{"formula": "(110) Zr₅Fe₄Co surface", "sg": "P4/mmm", "case": "film thickness 6.6 Å", "xc": "r2SCAN+rVV10", "net magnetic moment [μB per atom]": 0.54}
{"formula": "Rh₂CoAl", "sg": "Fm-3m", "xc": "r2SCAN", "net magnetic moment [μB per atom]": 0.74}
{"formula": "Mn₂TiS₄", "sg": "Cm", "xc": "HSE06", "net magnetic moment [μB per atom]": 0.85}
{"formula": "CoNi₃", "sg": "Imm2", "xc": "r2SCAN", "net magnetic moment [μB per atom]": 1.02, "experimental value": "Co0.25Ni0.75 (alloy, Fm-3m): saturation moment per atom 0.89 μB"}
{"formula": "(101) RhCo₂Ni₂Al₅ surface", "sg": "P4/mmm", "case": "film thickness 5.6 Å", "xc": "r2SCAN", "net magnetic moment [μB per atom]": 0.26}
{"formula": "(100) Hf₂CrSi₂ surface", "sg": "P4/mbm", "case": "film thickness 9.6 Å", "xc": "HSE06", "net magnetic moment [μB per atom]": 0.59}
{"formula": "(100) CsVS₂ surface", "sg": "C2/c", "case": "film thickness 10.2 Å", "xc": "r2SCAN", "net magnetic moment [μB per atom]": 0.20}
{"formula": "(010) V₂IrTe₆ surface", "sg": "C2/m", "case": "film thickness 4.0 Å", "xc": "HSE06", "net magnetic moment [μB per atom]": 0.23}
{"formula": "FeCo₄Ni", "sg": "P3m1", "xc": "PBEsol", "net magnetic moment [μB per atom]": 1.55}
{"formula": "Co3PtNi2", "sg": "P3m1", "case": "(11-20) surface, 3.8 Å film", "xc": "r2SCAN", "net magnetic moment [μB per atom]": 1.34}
{"formula": "(001) CoPd₂ surface", "sg": "Immm", "case": "film thickness 4.0 Å", "xc": "BEEF-vdW", "net magnetic moment [μB per atom]": 0.96}
{"formula": "FeOs₂RuAl₈", "sg": "Pm", "xc": "HSE06", "net magnetic moment [μB per atom]": 0.16}
{"formula": "La2ZnVO6", "sg": "R-3", "case": "(11-20) surface, 5.6 Å film", "xc": "HSE12", "net magnetic moment [μB per atom]": 0.10}
{"formula": "BaCoO3", "sg": "Cmcm", "case": "(100) surface, 5.7 Å film", "xc": "PBEsol", "net magnetic moment [μB per atom]": 0.44}
{"formula": "Fe₄Pt₅", "sg": "I4/mmm", "xc": "r2SCAN+rVV10", "net magnetic moment [μB per atom]": 1.66}
{"formula": "TiV₇O₁₆", "sg": "P1", "xc": "r2SCAN", "net magnetic moment [μB per atom]": 0.29}
{"formula": "(100) ScMnPt₂ surface", "sg": "I4/mmm", "case": "film thickness 6.1 Å", "xc": "r2SCAN+rVV10", "net magnetic moment [μB per atom]": 1.11}
{"formula": "TiCo₂Al", "case": "(100) surface slab, thickness ≈ 9 Å, indices referred to the ordered cell, Ga substituted for the outermost Al", "xc": "vdW-DF-C09", "remark": "doubtful: the cells may be in different spin or electronic states, so their differences needn't come from the stated change", "net magnetic moment [μB per atom]": 0.11}
{"formula": "Sc3MnAl3Si2", "sg": "P-62m", "case": "(10-10) surface, 17.1 Å film", "xc": "r2SCAN", "remark": "not the ground state", "net magnetic moment [μB per atom]": 0.27}
{"formula": "HfZr₅FeNi", "sg": "Fmm2", "xc": "SOGGA", "net magnetic moment [μB per atom]": 0.04}
{"formula": "(110) K₂PuCl₆ surface", "sg": "C2/m", "case": "film thickness 17.6 Å", "xc": "r2SCAN", "net magnetic moment [μB per atom]": 0.44}
{"formula": "(11-20) BaRhBiO₆ surface", "sg": "P312", "case": "film thickness 10.8 Å", "xc": "r2SCAN", "net magnetic moment [μB per atom]": 0.11}
{"formula": "MnPt₂Ni₉", "sg": "P-3m1", "xc": "r2SCAN", "net magnetic moment [μB per atom]": 0.94}
{"formula": "(100) Co₂Pt₃Ni₄ surface", "sg": "C2/m", "case": "film thickness 10.4 Å", "xc": "r2SCAN", "net magnetic moment [μB per atom]": 0.96}